{"formula": "4-fold supercell of a Σ3(111) cobalt boundary whose tight-site atom is replaced by N", "xc": "r2SCAN", "per-defect segregation energy [eV]": 0.819, "GB energy [J/m2]": 0.764, "excess volume per unit grain boundary area [Å]": 0.537, "specific grain boundary resistance [fΩ m²]": 0.9001}
{"formula": "Cu Σ11(113) GB + S_Cu at the loose site", "xc": "r2SCAN (relaxing)", "per-defect segregation energy [eV]": -0.228, "GB energy [J/m2]": 0.0151, "excess volume per unit grain boundary area [Å]": 1.67, "specific grain boundary resistance [fΩ m²]": 1.135}